Simulation summary

DFT (PBEsol) predicts that RbInAsH [P6<sub>3</sub>mc] has a calculated E<sub>g</sub> (direct) of 0.750 eV.

PET-OMat-S (machine-learned potential) predicts that TaMoNiAl [F-43m] has an isotropic aggregate V<sub>P</sub> of 5.235 km/s, an aggregate shear-wave velocity V<sub>S</sub> of 2.627 km/s and a θ<sub>D</sub> from elastic constants of 356.5 K.